Simulation summary

According to a mean-field microkinetic model on RPBE//rev-vdW-DF2 (worse than guessing on published processes), thermal ALD of IrSi on Si-terminated IrSi(011) (axes b < a < c) from Ir(C2H4)2Cp, then Si2Cl6, then H2 (doses: 10 Pa for 2 s then 100 Pa for 10 s then 100 Pa for 10 s, with 5 s purges) (remark: this model missed its lab check; growth from the precursor alone may be false; the model has no sink for the precursor's carbon, so any that stays limits growth; no growth of IrSi; that may be false, as this functional puts deposition too far uphill) has a net areal density of Ir atoms added per cycle at 400 °C of 0.00 atoms/nm² and a net areal density of Si atoms added per cycle at 400 °C of 0.00 atoms/nm². At the a mean-field microkinetic model on r2SCAN+rVV10//rev-vdW-DF2 (worse than guessing on published processes) level, thermal ALD of Ir on Ir(111) from Ir(Me-amd)(CO)2, then O2, then CH3OH (doses: 10 Pa for 2 s then 100 Pa for 10 s then 100 Pa for 10 s, with 5 s purges, Me-amd: N,N'-dimethylacetamidinate) (remark: this model missed its lab check; the model has no sink for the precursor's carbon, so any that stays limits growth; self-limited growth, with solid C favoured) shows a net areal density of Ir atoms added per cycle at 200 °C of 2.1 atoms/nm².